First-principles data

FeCaSiO₅ [C2/c] | r2SCAN+U | per-atom electron population of the occupied Fe(3d) states: 5.6 | occupied Fe 3d band center relative to the valence band maximum: -5.65 eV | per-atom electron population of the occupied Si(3p) states: 0.9 | occupied Si 3p band center relative to the valence band maximum: -4.01 eV | per-atom electron population of the occupied O(2p) states: 5.1 | occupied O 2p band center relative to the valence band maximum: -2.56 eV
Pd₁₄MgSc [P4/mmm] | DFT (r2SCAN) | theoretical energy gap: 0.00 eV
Ho5PdSb2 [Pnma] | r2SCAN+rVV10 | ΔEf: -0.98 eV/atom
NpBe₂TlCl₈ [R3̄] | r2SCAN+U | per-atom electron population of the occupied Tl(6s) states: 2.0 | occupied Tl 6s band center relative to the valence band maximum: -3.63 eV | per-atom electron population of the occupied Tl(6p) states: 0.5 | per-atom electron population of the occupied Np(6d) states: 1.5 | per-atom electron population of the occupied Np(5f) states: 4.2 | occupied Np 5f band center relative to the valence band maximum: -0.28 eV
Pd₆Sb₂As [P6̄2m] | DFT (r2SCAN) | real part of the dielectric constant at a wavelength of 633 nm: -5.6 | ε2 at 633 nm: 20
ordered Rb₀.₂₅Na₀.₇₅BeCl₃ [R32] | r2SCAN+rVV10 | mh (∥ ab): 42 m0
Pd₃NiZrHf₂As₄ [Pm] | DFT (r2SCAN) | DOS at EF: 0.088 per eV per atom
Mg2AuGa2 [C2/m] | DFT (r2SCAN) | per-atom electron population of the occupied Au(5d) states: 9.7 | centroid of the occupied Au 5d PDOS (EF = 0): -5.46 eV | per-atom electron population of the occupied Ga(4s) states: 1.3 | centroid of the occupied Ga 4s PDOS (EF = 0): -6.61 eV | per-atom electron population of the occupied Ga(4p) states: 2.8 | centroid of the occupied Ga 4p PDOS (EF = 0): -3.37 eV
TiMgBi₂O₆ [R3] | DFT (r2SCAN) | stiffness matrix element C11: 215 GPa | stiffness matrix element C12: 110 GPa | stiffness matrix element C13: 36.2 GPa | stiffness matrix element C33: 145 GPa | stiffness matrix element C44: 40.6 GPa | stiffness matrix element C14: 26.0 GPa
Cs2TlPbBr6 [P21/c] | r2SCAN+rVV10 | Vzz at the Pb nucleus: 1.72 ×10²¹ V/m² | lead electric field gradient (EFG) asymmetry parameter: 0.59
TiAu₃NaSe₄ [P4̄3m] | r2SCAN+rVV10 shifted to the HSE06 gap | n(0): 2.85 | electronic contribution to the dielectric constant: 8.11 | n(589 nm): 3.25 | direct absorption onset at α = 1 μm⁻¹: 1.52 eV | theoretical absorption threshold measured from the band-gap energy: 0.51 eV | direct absorption onset at α = 10 μm⁻¹: 2.37 eV
Au8Zn [Immm] | DFT (r2SCAN) | real part of the dielectric constant at a wavelength of 633 nm: -13 | ε2 at 633 nm: 3.3
GeRuS [Pmn2₁] | DFT (r2SCAN) | ΔEf: -0.48 eV/atom
IrRhSr₂ [Cm] | r2SCAN+rVV10 | mean Bader basin volume V_Bader of Sr: 36.1 Å3 | mean Bader basin volume V_Bader of Rh: 27.3 Å3 | mean Bader basin volume V_Bader of Ir: 31.1 Å3
Rh₂CoMgC [P4/mmm] | DFT (r2SCAN) | plasma frequency ωp: 2.43 eV | rms Fermi velocity ⟨v_F²⟩^(1/2): 2.75 ×10⁵ m/s | ρ·λ: 24.1 ×10⁻¹⁶ Ω m² | ħω_p,min: 2.08 eV | maximum plasma frequency: 3.00 eV | resistivity–mean free path product along the best axis: 17.2 ×10⁻¹⁶ Ω m²
In₄Sr₉N [I4/m] | DFT (r2SCAN) | theoretical energy gap: 0.00 eV